Simulation summary

Q: What does isotropic Eliashberg theory in r2SCAN give for Ru2BaGe2 (I4/mmm) (spin-orbit: if heavy)?
A: The superconducting temperature by isotropic Eliashberg theory in r2SCAN, with any correction for spin-orbit coupling is 0.0 K.